Computed values

With r²SCAN+rVV10, we obtain for NaNiN [P4$_{2}$/mmc] a magnetic moment per atom of 0.00 Bohr magnetons per atom.

Calculations on BaNi$_{2}$P$_{4}$ [Immm] with r²SCAN yield a magnetic moment per atom of 0.00 Bohr magnetons per atom.

Calculations on orthorhombic perovskite BaUO$_{3}$ with r²SCAN yield a magnetic moment per atom of 0.40 Bohr magnetons per atom.

With r²SCAN, we obtain for Cs$_{4}$BaU$_{3}$O$_{12}$ [Im-3m] a magnetic moment per atom of 0.00 Bohr magnetons per atom.

Calculations on RbAuSe$_{2}$ [P4/mbm] with HSEsol yield a magnetic moment per atom of 0.00 Bohr magnetons per atom.

Calculations on Na$_{2}$GeO$_{3}$ [Cmc2$_{1}$] with r²SCANh yield a magnetic moment per atom of 0.00 Bohr magnetons per atom.

Calculations on Br$_{2}$·H$_{2}$O [Cmcm] with r²SCAN+rVV10 yield a magnetic moment per atom of 0.00 Bohr magnetons per atom.

With r²SCAN, we obtain for Sr$_{2}$MnAlAsO$_{3}$ [P4/nmm] a magnetic moment per atom of 0.00 Bohr magnetons per atom.

Calculations on Cs$_{2}$TlBiF$_{6}$ [Fm-3m] with r²SCAN yield a magnetic moment per atom of 0.00 Bohr magnetons per atom.

Calculations on RbMn$_{3}$AlO$_{8}$ [R-3m] with r²SCAN+rVV10 (remark: the magnetic order is undecided) yield a magnetic moment per atom of 0.69 Bohr magnetons per atom.

With r²SCAN, we obtain for CsPtBi [P213] a magnetic moment per atom of 0.00 Bohr magnetons per atom.

With r²SCAN+rVV10, we obtain for HgAu2SnSe4 [I-4] a magnetic moment per atom of 0.00 Bohr magnetons per atom.

With r²SCAN+U, we obtain for Cs$_{2}$U$_{3}$Si$_{2}$O$_{13}$ [R-3m] (remark: the magnetic order is undecided) a magnetic moment per atom of 0.10 Bohr magnetons per atom.

With GGA-PBE, we obtain for MoS2 [P31m] a magnetic moment per atom of 0.00 Bohr magnetons per atom.

With r²SCAN+rVV10, we obtain for SrZnSb$_{2}$ [Pnma] a magnetic moment per atom of 0.00 Bohr magnetons per atom.

Calculations on YZrPd$_{2}$ [Fm-3m] with GGA-PBE yield a magnetic moment per atom of 0.00 Bohr magnetons per atom.

With r²SCAN, we obtain for V$_{2}$OsN [P-6m2] a magnetic moment per atom of 0.00 Bohr magnetons per atom.

Calculations on BeH2 [I-42d] with r²SCAN yield a magnetic moment per atom of 0.00 Bohr magnetons per atom.

Calculations on NaLaAu$_{2}$ [Cmcm] with GGA-PBE yield a magnetic moment per atom of 0.00 Bohr magnetons per atom.

With r²SCAN+U+rVV10, we obtain for FeMoI$_{5}$ [C2/m] a magnetic moment per atom of 0.00 Bohr magnetons per atom.

With r²SCAN, we obtain for Er2CoGe2 [C2/m] (remark: 4f moments left out) a magnetic moment per atom of 0.00 Bohr magnetons per atom.

With r²SCAN, we obtain for ordered LaGa$_{0.5}$Al$_{0.5}$O$_{3}$ [C2/m] a magnetic moment per atom of 0.00 Bohr magnetons per atom.

With r²SCAN+D3, we obtain for LaSeI [R-3m] a magnetic moment per atom of 0.00 Bohr magnetons per atom.

With GGA-PBE, we obtain for Tl$_{3}$AlF$_{6}$ [R-3m] a magnetic moment per atom of 0.00 Bohr magnetons per atom.